PET-OMat-S (machine-learned potential) gives Mg2Co2Ga3 (C2/m) (+2% biaxial strain in the (001) plane) a volume of 16 Å³/atom.